Computed values

SrTeO₄ in C2/c, #15 by LDA => effective mass of electrons 0.41 m0
Na₂TiF₆ in P-31m, #162, neutral point defect V_F, simulation box of 27 atoms by PBEsol => calculated widest gap in the density of states around EF 5.045 eV, calculated HOMO-LUMO energy gap ΔEHL 0.000 eV
YMn3Al2Ga2O12 in C2/m by SevenNet-0 (machine-learned potential) (remark: not the ground state) => volume per atom 9.9 Å^3/atom
K₂SrThSe₄ in P2/m, #10, neutral point defect Oᵢ, 32-atom supercell, referenced to the pure elements by r2SCAN+D3(BJ)-ATM => E_f -1.37 eV